At the r2SCAN meta-GGA level, Co3Pt (Pmm2) shows a magnetic moment at the Pt site of 0.40 μB.

At the r2SCAN meta-GGA level, GdO₁₃Pb₄Sb₃ (R3m, no. 160) shows a mean Bader basin volume V_Bader of Pb of 22.2 Å3, a mean Bader basin volume V_Bader of Gd of 14.3 Å3, a mean Bader basin volume V_Bader of Sb of 9.0 Å3 and a mean Bader basin volume V_Bader of O of 13.8 Å3.

According to r2SCAN+U+rVV10, TlVSbCl6 (P312) has a volume of 29.4 Å^3/atom.

At the r2SCAN+rVV10 level, Br₃CaCs₂I (Immm, no. 71) shows an electron density-of-states effective mass of 0.40 m_e, an effective density of states at the conduction band edge at 300 K of 6.5e+18 per cm³, a gap to the next-higher conduction band of 0.12 eV, an effective mass (holes) of 5.9 m_e, a density of states effective mass of holes of 10 m_e and a valence band effective density of states N_v at 300 K of 8e+20 per cm³.

According to r2SCAN meta-GGA, the Sr-Y-Ir compound SrY₂Ir₂ (I4/mmm, no. 139) has a Fermi-level density of states of 0.33 per eV per atom.

According to r2SCAN meta-GGA, NiAuS₂ (nickel gold sulfide) (R3̄m, no. 166) has a Ni spin moment magnitude (with SOC) of 0.81 μB.

According to r2SCAN meta-GGA, LiPrSn (P63mc) has a C11 of 107 GPa, a C12 of 22.8 GPa, a C13 of 29.4 GPa, a C33 of 83.9 GPa and a C44 of 46.1 GPa.

At the r2SCAN meta-GGA level, HfTi₃O₈ (hafnium titanium oxide) (P1̄, no. 2) shows a bulk modulus K of 147 GPa.